With M05-2X, we obtain for a Ga-on-Al substitution (site 2 of 3) in Al3As6B2In (P1) (1 in 6) a calculated maximum gap around the Fermi energy of 2.753 eV and a calculated HOMO-LUMO energy gap ΔEHL of 2.753 eV.
With HSE06, we obtain for a neutral vacancy on the P sublattice in ordered AlP0.5As0.5 (P-4m2) (32-atom cell) (remark: doubtful: a hybrid seldom loses a moment, so this one has probably kept a false state from its start) a calculated maximum gap around the Fermi energy of 1.714 eV, a calculated HOMO-LUMO energy gap ΔEHL of 0.000 eV, a M_tot per cell of 0.000 Bohr magnetons and a highest spin moment of any atom of 0.000 Bohr magnetons.
Calculations on a neutral Hg-on-Se antisite (next to 4 Hg) in CdHg5Se2Te4 (Cm) (36-atom cell) with M06-SX yield a calculated maximum gap around the Fermi energy of 0.476 eV.
Calculations on an Al-on-Zn substitution (site 2 of 4) in Hg2S3Se3Zn4 (P1) (1 in 8) with PBEsol yield a calculated maximum gap around the Fermi energy of 0.337 eV and a calculated HOMO-LUMO energy gap ΔEHL of 0.000 eV.
Calculations on a Sn-on-As substitution in AsB2P (I-42d) (1 in 10) with MN15-L yield a calculated maximum gap around the Fermi energy of 1.226 eV and a calculated HOMO-LUMO energy gap ΔEHL of 0.000 eV.
With r2SCAN, we obtain for Al4GaIn2P7 (Cm) a calculated maximum gap around the Fermi energy of 1.792 eV and a calculated HOMO-LUMO energy gap ΔEHL of 1.792 eV.
Calculations on Ga6AlAs6Sb (R3m) with HSE06 yield a calculated maximum gap around the Fermi energy of 0.472 eV and a calculated HOMO-LUMO energy gap ΔEHL of 0.472 eV.
With PBEsol, we obtain for a Sb-on-Se substitution in BaO6Se2Sr (R-3) (1 in 8) a calculated maximum gap around the Fermi energy of 2.957 eV and a calculated HOMO-LUMO energy gap ΔEHL of 0.520 eV.
Calculations on a Ca-on-Mg substitution in Mg2MnO3 (C2/m) (1 in 8) with r²SCAN+rVV10 yield a calculated maximum gap around the Fermi energy of 2.179 eV and a calculated HOMO-LUMO energy gap ΔEHL of 2.179 eV.
Calculations on a neutral vacancy on the F sublattice (site 6 of 6) in a sheet of F12MnTa2 (30-atom cell) with r²SCAN+rVV10 yield a calculated maximum gap around the Fermi energy of 1.877 eV and a calculated HOMO-LUMO energy gap ΔEHL of 1.877 eV.
Calculations on AuCl3Fr4 (Cmmm) with CAM-B3LYP yield a calculated maximum gap around the Fermi energy of 6.249 eV and a calculated HOMO-LUMO energy gap ΔEHL of 6.249 eV.
With RS-DDH, we obtain for a Te-on-I substitution (3-fold site) in I4In2Sr (C2/m) (1 in 20) a calculated maximum gap around the Fermi energy of 1.825 eV, a M_tot per cell of 1 Bohr magnetons and a highest spin moment of any atom of 0.228 Bohr magnetons.